Computed values

With DFT-HSE06, we obtain for Co on Ti's site in tetragonal SrTiO3 (space group I4/mcm) (charge 0, spin 1/2, about C1 symmetry, nucleus: Co with 6 O at 1.82 to 1.95 Å, part of the defect and with the most spin) (remark: transition-metal guests' couplings missed their lab check; some of the distortion may be the host's own; the orbital term is left out, and may be large) a one-third of the trace of the ⁵⁹Co hyperfine tensor of -113 MHz and an axial hyperfine interaction constant b for Co-59 (A∥ = a + 2b) of -181 MHz.